unsupported 6-cation-layer ZrO2 (001) slab cleaved from the monoclinic P21/c phase, (2×1) surface supercell, unpassivated, 1 Ta_Zr + 1 N_O per 54 Å², dopants in the top cation layer | PBEsol on r²SCAN+rVV10 geometries (remark: not checked against measurements) | solution energy, taking up monoclinic TaON and giving off monoclinic ZrO2 -0.064 eV per Ta | dopant-induced shift in the vacuum-level step ΔE_vac (dopant side minus far side) -0.24 eV
unsupported 6-cation-layer Hf0.5Zr0.5O2 (001) slab cleaved from the monoclinic P21/c phase, Hf and Zr in alternate planes, 2×1 cell, bare, doped with 1 Ta for Hf and 1 N for O per 53 Å² cell, dopants in the outermost cation layer at the face with the lower vacuum level before doping | LDA on r²SCAN+rVV10 geometries (remark: not checked against measurements) | solution energy, taking up monoclinic TaON and giving off monoclinic HfO2 -0.074 eV per Ta | change in vacuum level difference upon doping (initially higher-E_vac face minus initially lower-E_vac face) 0.36 eV